Simulation summary

Within r2SCAN+rVV10, the TiMo₂C₂(101̄) surface (#15) is found to have a surface energy of 2.44 J/m2. SrRhSi₂ (#11) was studied in DFT-r2SCAN, where its bulk modulus equals 102 GPa. Within r2SCAN+rVV10, the L12 ScIr₃(221) surface (#221) is found to have a surface energy of 2.81 J/m2. Within DFT-r2SCAN, the (01-12) surface of Ti3Ni4Ga2 (P-3m1) (no spin) is found to have a surface energy of 2.14 J/m2. Within optB86b-vdW, Ti₃Nb₂ (#139) is found to have a volume of 17.1 Å³/atom. Within r2SCAN+rVV10, the TlTbSe₂(0001) surface (#166) (remark: 4f levels left out) is found to have a semilocal electron affinity of 2.31 eV and a semilocal ionisation energy of 3.74 eV. Within DD-r2SCANH with spin-orbit coupling, YIn₃S₆ (#11) is found to have a theoretical band gap of 2.37 eV. Within a fit to the RPA's screening (on r2SCAN's bands), chalcopyrite CdGeP₂ (#122) is found to have an inverse range of the screening of 1.22 Å⁻¹. Within DFT-PBEsol, the Nb₅Si₃B(101̄2) surface (#193) is found to have a work function of 4.28 eV. CsAgZrTe₃ (#63) was studied in r2SCAN+rVV10, where its density equals 5.98 g/cm³, its energy above competing phases equals 29 meV/atom and its cohesive energy equals 3.85 eV/atom. Ti₆Ni₇Ga₁₆ (#225) was studied in BEEF-vdW, where its formation energy equals -0.38 eV/atom. Within DFT-r2SCAN, Ti₃PdZn₂ (#99) is found to have a bulk modulus of 137 GPa. Within G0W0 with spin-orbit coupling, Al₂SeS₂ (#109) is found to have a theoretical band gap of 4.68 eV. Within DFT-PBEsol, AlB2-type NbB₂ (#191) is found to have a volume of 9.1 Å³/atom. Within DFT-r2SCAN, the Mg₃Ta₂O₈(021) surface (#15) is found to have a surface energy of 0.89 J/m2. Within r2SCAN+U, BaVO₃ (#1) is found to have a formation energy of -2.89 eV/atom.